Simulation summary

At the DD-PBE0 level, LaNbO₆Zr (space group #163) (in the unit cell of LaTiNbO₆) shows a calculated energy band gap of 5.91 eV. According to DFT-PBEsol, Co3PtAl4 (space group Pmmm) has a ΔH_f of -0.67 eV atom⁻¹.